DFT results

With hybrid DFT (HSE06), we obtain for substitutional magnesium on the lithium site (MgLi) in ordered K2.5Li0.5Sb (#166) (1 out of 4) (remark: doubtful) a total magnetization of the cell of 1 Bohr magnetons.

Calculations on Ni2 Pt2 W1 (#12) with HSEsol yield a DOS within ~0.2 eV of E_F of 0.481 states/eV per atom.

With hybrid DFT (HSE06), we obtain for the (110) surface of Ta4CoAl (P4/mcc) (8.8 Å film) a work function φ of 4.1 eV.

Calculations on substitutional rhodium on the niobium site (RhNb) in calcium pyroniobate (#227) (1 out of 8) with DFT (r2SCAN) yield a total magnetization of the cell of 2 Bohr magnetons and a largest atomic spin magnetic moment of 0.829 Bohr magnetons.

With MACE-MPA-0 (machine-learned potential), we obtain for a neutral vacant selenium site (VSe) (6-fold site) in Cs2 Se3 Zr1 (#63) (pure-element reservoirs, 24-atom supercell) an E_f of 3.3 eV.

With r2SCAN+D3(BJ)-ATM, we obtain for a 2D slab of Al3 B5 N5 P3 (#8) (2 monolayers) (remark: doubtful: the cell may not be fully relaxed) an E_vac − E_CBM of 4.1 eV.

With AM05, we obtain for the (110) surface of aluminum nitride (#136) (film 5.6 angstroms in thickness) a VBM depth below vacuum of 5.9 eV. Experiment gives AlN (P63mc) an ionisation energy of 9.5 eV (air-exposed epitaxial film, unchanged after sputter and anneal, synchrotron ARUPS).

With r2SCAN+rVV10, we obtain for substitutional aluminum on the silicon site (AlSi) in Cu3 Si2 Sr1 (#194) (1 out of 12) (remark: doubtful: it includes the strain energy of another functional's geometry) a ΔE_sub of 0.0 eV.